The Vac_O⁰ defect (2-fold site) in Al2O3 (alumina) in Cm (30-atom cell, O-rich) was studied in DFT (PBEsol), where its energy of formation equals 5.6 eV.
The Mg_Ca⁰ defect in Al4Ga3MgCa2 in P-4m2 (30-atom cell, from the pure elements) was studied in hybrid DFT (HSE06) (remark: doubtful: it includes the strain energy of another functional's geometry), where its energy of formation equals 1.8 eV.
The Te_Sb⁰ defect (site 4 of 5) in BiSb5Se2Te7 in P3m1 (45-atom cell, from the pure elements) was studied in rVV10, where its energy of formation equals 0.9 eV.
Within DFT (LDA), the Vac_O⁰ defect (next to 2 Ga and 1 Ta) in TaGa2SbO8 in Cmmm (24-atom cell, from the pure elements) (remark: doubtful: it includes the strain energy of another functional's geometry) is found to have an energy of formation of 5.1 eV.
Within BEEF-vdW, the Vac_Rh⁰ defect in Al4Co2Rh in R-3m (28-atom cell, from the pure elements) (remark: doubtful: it includes the strain energy of another functional's geometry) is found to have an energy of formation of 2.5 eV.
Within r2SCAN+rVV10, a neutral Te-on-S antisite (site 1 of 3) in Pb4S3Te in Pm (32-atom cell, from the pure elements) is found to have an energy of formation of 0.5 eV.
The P_i⁰ defect in ordered Hf0.25Zr0.75P in P3m1 (32-atom cell, from the pure elements) was studied in r2SCAN-L (remark: doubtful: it includes the strain energy of another functional's geometry), where its energy of formation equals 3.4 eV.
Within DFT (LDA), a neutral Hf vacancy in HfFe4Pt in F-43m (24-atom cell, from the pure elements) (remark: doubtful: it includes the strain energy of another functional's geometry) is found to have an energy of formation of 5.7 eV.
Within BEEF-vdW, a neutral Ti-on-Hf antisite (next to 3 S and 3 Se) in Hf2Ti2SSe7 in P3m1 (36-atom cell, from the pure elements) is found to have an energy of formation of 0.8 eV.
The Vac_Al⁰ defect (site 3 of 8) in ordered AlP0.125As0.625Sb0.25 in Cm (32-atom cell, from the pure elements) was studied in PET-OMat-S (machine-learned potential), where its energy of formation equals 3.9 eV.
A neutral Ir vacancy (next to 4 Al and 7 Cu) in Ir2Cu3Al3 in P3m1 (32-atom cell, from the pure elements) was studied in DFT (r2SCAN), where its energy of formation equals 1.6 eV.
Within optB86b-vdW, the S_Se⁰ defect (site 3 of 4) in ordered GeS0.375Se0.625 in P1 (32-atom cell, from the pure elements) (remark: doubtful: it includes the strain energy of another functional's geometry) is found to have an energy of formation of -0.3 eV.
Within OFR2, the Vac_P⁰ defect (site 2 of 6) in Al2GaIn3P6 in Cm (36-atom cell, from the pure elements) (remark: doubtful: it includes the strain energy of another functional's geometry) is found to have an energy of formation of 3.3 eV.
Within DFT (PBEsol), the Nb_Zr⁰ defect (site 1 of 2) in Nb2Zr3N5 in C2/m (30-atom cell, from the pure elements) is found to have an energy of formation of 1.5 eV.
Within DFT (PBEsol), the Vac_Pt⁰ defect (next to 6 Ag and 6 Pt) in Ag2Pt3 in R-3m (35-atom cell, Pt-rich) is found to have an energy of formation of 1.7 eV.
Within PET-MAD-S 1.6 (machine-learned potential), the Vac_Ag⁰ defect in AgPt2Mg4 in R-3m (28-atom cell, from the pure elements) is found to have an energy of formation of 0.6 eV.
Within hybrid DFT (HSE06), the As_N⁰ defect (next to 1 Al and 3 Ga) in ordered Ga1.5Al0.5NAs in Pm (32-atom cell, from the pure elements) (remark: doubtful: it includes the strain energy of another functional's geometry) is found to have an energy of formation of -0.7 eV.
Within MACE-MPA-0 (machine-learned potential), the Al_Y⁰ defect in AlNi4Y2Si3 in P-4m2 (30-atom cell, from the pure elements) is found to have an energy of formation of 3.0 eV.
The Vac_Rb⁰ defect in ordered Rb0.5K1.5AuP in Pm (32-atom cell, from the pure elements) was studied in PET-OMat-S (machine-learned potential), where its energy of formation equals 0.6 eV.
Within MACE-MPA-0 (machine-learned potential), the Vac_Hf⁰ defect in Hf2ScBa3O9 in P-3m1 (30-atom cell, from the pure elements) is found to have an energy of formation of 16.3 eV.
Within DFT (LDA), a neutral Al vacancy (9-fold site) in RhAl5 in I4/mcm (48-atom cell, Al-rich) (remark: doubtful: it includes the strain energy of another functional's geometry) is found to have an energy of formation of 1.6 eV.
Within DFT (PBEsol), the In_Mg⁰ defect (13-fold site) in In2ZnMg6 in P-62m (27-atom cell, from the pure elements) is found to have an energy of formation of 0.2 eV.
Within MACE-MPA-0 (machine-learned potential), the Hg_I⁰ defect in Cu2HgI4 (copper(I) tetraiodomercurate(II)) in P-42m (28-atom cell, from the pure elements) is found to have an energy of formation of 1.1 eV.
Within DFT (r2SCAN), the Vac_Sr⁰ defect in PtYCa2Sr in P4/mmm (30-atom cell, from the pure elements) is found to have an energy of formation of 1.0 eV.
The Li_i⁰ defect in PdSrPO5 in C2/c (32-atom cell, from the pure elements) was studied in MACE-MPA-0 (machine-learned potential), where its energy of formation equals -2.7 eV.
Within DFT (PBEsol), a neutral Cu interstitial in Pb7S5SeTe in Cm (42-atom cell, from the pure elements) (remark: doubtful: it relaxed to a cell whose proportions differ from the given one's by over 8%) is found to have an energy of formation of 1.0 eV.
The Al_Cu⁰ defect in Al4CuNi2Pt in Pmmm (32-atom cell, from the pure elements) was studied in hybrid DFT (HSE06) (remark: doubtful: it includes the strain energy of another functional's geometry), where its energy of formation equals 0.8 eV.
Within mBEEF, the Vac_O⁰ defect (3-fold site) in AgNaN2O4 in Fdd2 (32-atom cell, from the pure elements) (remark: doubtful: it includes the strain energy of another functional's geometry) is found to have an energy of formation of 2.3 eV.
The Pd_Ti⁰ defect (site 2 of 4) in Ni3PdTi8 in P4/mmm (48-atom cell, from the pure elements) was studied in SevenNet-l3i5 (machine-learned potential), where its energy of formation equals -1.1 eV.
The Al_La⁰ defect in AlPtLaSi2 in I4mm (45-atom cell, from the pure elements) was studied in DFT (r2SCAN), where its energy of formation equals 4.7 eV.
Within rev-vdW-DF2, the Vac_S⁰ defect in WSeS (tungsten sulfoselenide) in P-6m2 (24-atom cell, from the pure elements) is found to have an energy of formation of 3.7 eV.
Within DFT (r2SCAN), the Ag_Sn⁰ defect in SnAg7 in Fm-3m (32-atom cell, Ag-rich) is found to have an energy of formation of 0.0 eV.